Calculated properties

Formula & Space group & Case & Method & Remark & Result & observed \\
\hline
Cd$_2$Bi & P6/mmm, no. 191 & - & PBEsol & doubtful & average DOS within approximately ±0.2 eV of the Fermi level 0.435 states/eV per atom & - \\
LaYCuS4 & I4mm & at 10 GPa & LDA & - & average DOS within approximately ±0.2 eV of the Fermi level 0.166 states/eV per atom & - \\
NbTi$_2$Si$_6$ & C222, no. 21 & - & PBEsol & - & average DOS within approximately ±0.2 eV of the Fermi level 0.306 states/eV per atom & - \\
BiSbSeTe$_2$ & Imm2, no. 44 & - & revTPSS & - & average DOS within approximately ±0.2 eV of the Fermi level 0.629 states/eV per atom & - \\
In$_2$GaSb$_3$ & P3m1, no. 156 & (10-10)-plane biaxial strain: +3% & PBEsol & - & average DOS within approximately ±0.2 eV of the Fermi level 0.041 states/eV per atom; strain-induced change in total energy 14.62 meV/atom; mean in-plane stress σ$_∥$ (positive = tensile) 2.336 GPa & - \\
Al$_2$Cu$_3$ & R-3m, no. 166 & - & PBEsol & - & average DOS within approximately ±0.2 eV of the Fermi level 0.293 states/eV per atom & - \\
HfTi$_2$N$_2$O & I4mm, no. 107 & (001)-plane biaxial strain: -4.5% & LDA & - & average DOS within approximately ±0.2 eV of the Fermi level 0.346 states/eV per atom; strain-induced change in total energy 97.15 meV/atom; mean in-plane stress σ$_∥$ (positive = tensile) -36.01 GPa & - \\
TiNbN2 & P-6m2 & +3% uniaxial strain along [0001] & r2SCAN & - & average DOS within approximately ±0.2 eV of the Fermi level 0.429 states/eV per atom; average band velocity magnitude at E$_F$ 3.615 10⁵ m/s & - \\
Bi$_2$CoNiO$_6$ & P4mm, no. 99 & - & LDA & - & average DOS within approximately ±0.2 eV of the Fermi level 0.724 states/eV per atom; maximum spin magnetic moment on a single atom 0.000 μB & - \\
CsCl-type AlCo & - & - & PBE & doubtful & average DOS within approximately ±0.2 eV of the Fermi level 0.447 states/eV per atom & - \\
Cu$_2$MnSn & Ama2, no. 40 & uniaxial strain ε = +1.5% along [100] & PBEsol & not the ground state & average DOS within approximately ±0.2 eV of the Fermi level 0.711 states/eV per atom; spin polarisation in the vicinity of the Fermi level -32.80 %; maximum spin magnetic moment on a single atom 2.729 μB; strain-induced change in total energy 1.593 meV/atom; uniaxial stress (+ tensile, − compressive) 2.199 GPa & unstrained Cu2MnSn (Heusler, Fm-3m): ordered moment 4.1 μB (for Mn) \\
SbO2 & I41/amd & - & PW91 & - & average DOS within approximately ±0.2 eV of the Fermi level 0.220 states/eV per atom; relative energy vs. the C2/c polymorph 143.1 meV/atom & - \\